DFT results

Formula; Space group; Case; Method; Remark; Result
AgAl3; P4/nmm; -; r2SCAN+D4; -; average volume per atom 16.1 A^3/atom
PtSbSe; P213; -; r2SCAN; -; mean density of states in a window of roughly ±0.4 eV centred on E_F 0.398 states/eV per atom
Sn3As2S6; P-3; -; MACE-MPA-0 (machine-learned potential); -; "C44 15.79 GPa; ν_VRH 0.353; polycrystalline longitudinal sound velocity 3.352 km s⁻¹; speed of sound (shear waves, polycrystal) 1.599 km s⁻¹; elastic-constant Debye temperature T_D 179.5 K"
Ta2ZnBr6; C2/m; -; HSE06+D3(BJ); doubtful: it includes the strain energy of another functional's geometry; E_form -0.91 eV/atom
C15 NbCo2; Fd-3m; Sb substituting for Nb, 1 in 8; HSE06; doubtful: it includes the strain energy of another functional's geometry; energy of substitution -0.15 eV
Cs2PtP2; Cmcm; neutral vacancy on the P sublattice (V_P), 30-atom cell, from the pure elements; r2SCAN+D3(BJ); doubtful: it includes the strain energy of another functional's geometry; E_form 2.01 eV
In6Ga2TeSe7; Cm; -; r2SCAN+D4+SOC; -; theoretical E_g 0.89 eV
NaO2Cl; C2/c; Se dopant on a Cl site (Se_Cl), 1 in 6; revM06; -; "theoretical maximum bandgap in the neighbourhood of the Fermi energy 4.101 eV; theoretical energy gap between occupied and unoccupied states 4.101 eV; net magnetic moment of the simulation cell (spin only) 1 μ_B; largest on-site spin moment 0.389 μ_B"
Hf3Ni2Si4; C2/m; -; r2SCAN+rVV10; -; mean density of states in a window of roughly ±0.4 eV centred on E_F 0.340 states/eV per atom
Ir2Pt; Cmcm; -; HSE12s; -; theoretical E_g 0.00 eV
Pt11Al5; P2/m; Zn dopant on a Pt site (Zn_Pt) (site 1 of 7), 1 in 22; r2SCAN; -; mean density of states in a window of roughly ±0.4 eV centred on E_F 0.238 states/eV per atom
TaNb; R-3m; -; r2SCAN; -; average volume per atom 18.5 A^3/atom
NaH2S2O4; C2; Br substituting for S (3-fold site), 1 in 8; PBEsol; -; "net magnetic moment of the simulation cell (spin only) 1 μ_B; largest on-site spin moment 0.305 μ_B"
(100)-oriented AcZnPO surface; P4/nmm; 6.1 Å film; HSE06; -; theoretical E_g 1.39 eV
ZrMn6GaGe5; P-6m2; Si substituting for Ge (site 4 of 4), 1 in 15; r2SCAN; -; "a 5.087 Å; length of lattice vector c 8.200 Å; mean dopant-site bond length (CN = 8) 2.638 Å; volume change per atom -0.456 %"
Nb5Mo5Si6; P1; -; r2SCAN; -; mean density of states in a window of roughly ±0.4 eV centred on E_F 0.547 states/eV per atom